PW91 predicts that cubic V1 W3 (space group No. 225) has a cell volume per atom of 15.6 Å³ per atom.